DFT results

cubic NiO (temperature: 300) was studied in r2SCAN+U, where its four-phonon contribution to the total scattering rate of heat-carrying phonons at 300 K (BTE, r2SCAN+U) equals 9.0 % and its MFP above which phonons contribute half of κ_L at 300 K from the Boltzmann transport equation with r²SCAN+U equals 161.1 nm.
Within r2SCAN+U, Ni₂PtO₄ (Cmmm) (temperature: 300) is found to have a four-phonon contribution to the total scattering rate of heat-carrying phonons at 300 K (BTE, r2SCAN+U) of 6.5 % and a MFP above which phonons contribute half of κ_L at 300 K from the Boltzmann transport equation with r²SCAN+U of 62.2 nm.
Cu₂O(SeO₃) (P2₁3) (temperature: 300) was studied in r2SCAN+U, where its four-phonon contribution to the total scattering rate of heat-carrying phonons at 300 K (BTE, r2SCAN+U) equals 34.0 % and its MFP above which phonons contribute half of κ_L at 300 K from the Boltzmann transport equation with r²SCAN+U equals 5.9 nm.
Within r2SCAN+U, V₂Si₄O₁₁ (P1) (temperature: 300) is found to have a four-phonon contribution to the total scattering rate of heat-carrying phonons at 300 K (BTE, r2SCAN+U) of 16.8 % and a MFP above which phonons contribute half of κ_L at 300 K from the Boltzmann transport equation with r²SCAN+U of 28.8 nm.
BaCo₂Mn₂O₈ (C2/m) (temperature: 300) was studied in r2SCAN+U, where its four-phonon contribution to the total scattering rate of heat-carrying phonons at 300 K (BTE, r2SCAN+U) equals 6.0 % and its MFP above which phonons contribute half of κ_L at 300 K from the Boltzmann transport equation with r²SCAN+U equals 39.6 nm.
NiTe₂O₅ (Pnma) (temperature: 300) was studied in r2SCAN+U, where its four-phonon contribution to the total scattering rate of heat-carrying phonons at 300 K (BTE, r2SCAN+U) equals 11.1 % and its MFP above which phonons contribute half of κ_L at 300 K from the Boltzmann transport equation with r²SCAN+U equals 30.7 nm.
Within r2SCAN+U, Lu₂MoO₆ (C2/c) is found to have a four-phonon contribution to the total scattering rate of heat-carrying phonons at 300 K (BTE, r2SCAN+U) of 5.2 %.
TbBiV2W2O12 (Pc) (temperature: 300) was studied in r2SCAN+U, where its four-phonon contribution to the total scattering rate of heat-carrying phonons at 300 K (BTE, r2SCAN+U) equals 8.0 % and its MFP above which phonons contribute half of κ_L at 300 K from the Boltzmann transport equation with r²SCAN+U equals 54.1 nm.
Within r2SCAN+U, TiTa₂O₆ (P4₂/mnm) (temperature: 300) is found to have a four-phonon contribution to the total scattering rate of heat-carrying phonons at 300 K (BTE, r2SCAN+U) of 7.1 % and a MFP above which phonons contribute half of κ_L at 300 K from the Boltzmann transport equation with r²SCAN+U of 35.7 nm.
NaNi2O4 (P21/m) (temperature: 300) was studied in r2SCAN+U, where its four-phonon contribution to the total scattering rate of heat-carrying phonons at 300 K (BTE, r2SCAN+U) equals 9.7 % and its MFP above which phonons contribute half of κ_L at 300 K from the Boltzmann transport equation with r²SCAN+U equals 16.4 nm.
K₂Cu₃(SeO₃)₄ (P1̄) (temperature: 300) was studied in r2SCAN+U, where its four-phonon contribution to the total scattering rate of heat-carrying phonons at 300 K (BTE, r2SCAN+U) equals 24.0 % and its MFP above which phonons contribute half of κ_L at 300 K from the Boltzmann transport equation with r²SCAN+U equals 7.4 nm.
BiMnGaO₅ (Pbam) (temperature: 300) was studied in r2SCAN+U, where its four-phonon contribution to the total scattering rate of heat-carrying phonons at 300 K (BTE, r2SCAN+U) equals 9.4 % and its MFP above which phonons contribute half of κ_L at 300 K from the Boltzmann transport equation with r²SCAN+U equals 36.5 nm.